Computed values

HISS predicts that tetragonal CoCu₃Al intermetallic (I4mm) has an average DOS within approximately ±0.2 eV of the Fermi level of 0.237 states/eV per atom, a spin polarisation near the Fermi level of -16.00 % and a maximum local spin moment of 2.274 μB.

HISS gives TaNbAs2 (Pc) a V/N of 17.0 Å^3/atom.

PET-MAD-S 1.6+D3(BJ) (machine-learned potential) gives trigonal AlGa₃S₄F₄ (P3m1) an E_form of -1.81 eV per atom.

MS-PBEl predicts that Pb substituting for In (6-fold site) in trigonal Pd₂In₃ intermetallic (P3̄m1) (with 3.7% lead) has an average DOS within approximately ±0.4 eV of the Fermi level of 0.273 states/eV per atom.

DFT (PBEsol) gives Sb substituting for S in orthorhombic manganese sulfide (MnS) (Cmc2₁) (1 out of 16) a substitution energy of 2.49 eV.

DFT (PBEsol) gives a neutral Sc-site vacancy (next to 1 Cu, 4 Ir, 3 Mg and 6 Sc) in rhombohedral MgSc₄Ir₂Cu intermetallic (R3̄m) (simulation box of 32 atoms) an average DOS within approximately ±0.4 eV of the Fermi level of 0.679 states/eV per atom.

MACE-MPA-0 (machine-learned potential) predicts that Pb substituting for In in orthorhombic indium gallium aluminum phosphide (In₂GaAl₄P₇) (Imm2) (1 out of 4) has a substitution energy of 1.39 eV.

r2SCAN meta-GGA predicts that the (110) surface of Hf2RuRh (Fm-3m) (6.8 Å film) has a calculated band gap Eg of 0.00 eV.

HSE06 hybrid DFT predicts that the (11-20) surface of Sr2PtNiO6 (R-3) (5.6 Å film) has a calculated minimum direct energy gap of 1.274 eV.

CAM-B3LYP gives orthorhombic CdHg₆SeTe₆ (Imm2) a calculated band gap Eg of 2.00 eV.

DFT (PBEsol) predicts that Ga substituting for Ge in cubic zirconium nickel germanide (Zr₄Ni₇Ge₆) (Im3̄m) (1 out of 12) has an average DOS within approximately ±0.4 eV of the Fermi level of 0.764 states/eV per atom.

r2SCAN meta-GGA gives Nb substituting for Pt in cooperite (PtS) (1 out of 16) a substitution energy of 0.79 eV.

HSEsol predicts that orthorhombic yttrium gallium selenide (Y₃GaSe₂) (Immm) has an average DOS within approximately ±0.2 eV of the Fermi level of 0.173 states/eV per atom.

HSE06 hybrid DFT predicts that the (112̄0) surface of rhombohedral InGa₃P₃As (R3m) (thickness t = 5.9 Å) has a valence band maximum below the vacuum level of 5.70 eV.

HSE06 hybrid DFT predicts that monoclinic ZrGe₂Si₃N₈ (Cc) has a calculated maximum gap around the Fermi energy of 4.440 eV and a calculated gap between the highest occupied and lowest unoccupied levels of 4.440 eV.

DFT-LDA predicts that the (112̄0) surface of hexagonal ordered Ba₀.₇₅Ca₀.₂₅ (P6̄m2) (thickness t = 8.4 Å) (remark: doubtful: a label or description may not fit the structure that was computed) has an average DOS within approximately ±0.2 eV of the Fermi level of 1.631 states/eV per atom.

HSE06 hybrid DFT predicts that the (112̄0) surface of hexagonal Mo₃Ru₅ intermetallic (P6̄m2) (thickness t = 6.8 Å) has a work function Φ of 4.22 eV.

HSE06 hybrid DFT predicts that the (001) surface of monoclinic calcium zinc phosphide (CaZnP) (C2/m) (thickness t = 12.5 Å) has a valence band maximum below the vacuum level of 3.09 eV.

SevenNet-l3i5 (machine-learned potential) predicts that triclinic tantalum hafnium vanadium carbide (Ta₄Hf₃VC₆) (P1) has a modulus of rigidity (Hill average) of 103.0 GPa, a polycrystalline Young's modulus (Hill) of 267.6 GPa, a highest Γ-point phonon frequency of the simulation cell of 651.4 cm-1, a mixing energy relative to Ta₂V₂C₃ and Ta₂Hf₂C₃ in the C2/m structure of 26.38 meV/atom, a Poisson's ratio (Hill) of 0.299 and a longitudinal wave velocity of the polycrystalline aggregate of 5.314 km/s.

r2SCAN meta-GGA predicts that Pd substituting for Ni (site 2 of 3) in Ba6Ni5O15 (R32) (1 in 5) has a cell spin magnetic moment of 2 μB and a maximum local spin moment of 1.618 μB.

HSEsol gives a 2D sheet of trigonal ordered InTe₀.₅Se₀.₅ (P3̄m1) (2L) a calculated minimum direct energy gap of 1.528 eV.

HSE12 gives the (112̄0) surface of rhombohedral magnesium tin fluoride (MgSnF₆) (R3̄) (thickness t = 8.0 Å) a calculated band gap Eg of 7.83 eV.

HSE06 hybrid DFT gives the (112̄0) surface of hexagonal strontium platinum arsenide (SrPtAs) (P6̄m2) (thickness t = 10.6 Å) an average DOS within approximately ±0.2 eV of the Fermi level of 0.303 states/eV per atom.

r2SCAN meta-GGA gives the (112̄0) surface of trigonal Y₃ScC₂Se₂ (P3m1) (thickness t = 5.5 Å) a surface energy γ of 1.53 J/m2.

r2SCAN meta-GGA gives a neutral Se vacancy (next to 3 Bi and 2 Sb) in a sheet of Bi2Sb2S3Se3 (30-atom cell, from the pure elements) a ΔEf of 1.32 eV.

r2SCAN meta-GGA predicts that Cu substituting for Ni (site 1 of 3) in rhombohedral magnesium nickel oxide (Mg₃Ni₅O₈) (R3̄m) (1 out of 10) (remark: not the ground state) has an a-axis lattice constant of 5.931 angstrom, a lattice parameter c of 14.43 angstrom, a doped-site bond distance d_avg, averaged over the 6 nearest neighbours of 2.128 angstrom and a relative change in volume per atom of -0.149 %.

r2SCAN meta-GGA predicts that the (10-10) surface of Ga2AlAs3 (P31m) (12.0 Å film) has a surface energy γ of 0.71 J/m2.

r2SCAN meta-GGA gives cubic cesium potassium molybdenum bromide (Cs₂KMoBr₆) (Fm3̄m) an E_form of -1.68 eV per atom.

optB86b-vdW predicts that La substituting for Ba in trigonal Ba₂Zn₆Sn₃ intermetallic (P31m) (1 out of 6) has an average DOS within approximately ±0.4 eV of the Fermi level of 0.276 states/eV per atom.

HSE06 hybrid DFT predicts that trigonal Ge₃Bi₁₂SiTe₂₀ (P31m) has a calculated maximum gap around the Fermi energy of 0.436 eV and a calculated gap between the highest occupied and lowest unoccupied levels of 0.000 eV.

DFT (PBEsol) gives the (101̄0) surface of hexagonal UPtIn intermetallic (P6̄2m) (thickness t = 12.6 Å) an average nearest-neighbor distance ⟨dNN⟩ of 2.789 angstrom, a slab thickness between the outermost nuclei of 10.94 angstrom and a min. internuclear distance of 2.738 angstrom.

r2SCAN+SOC gives the (100) surface of tetragonal aluminum tin sulfide (AlSnS₂) (I4/mcm) (thickness t = 3.9 Å) a work function Φ of 5.06 eV.